LiMo6S8 (R-3) by r2SCAN -> calculated band-gap energy 0.00 eV; vs measured: band gap 0 eV (a metal, no gap)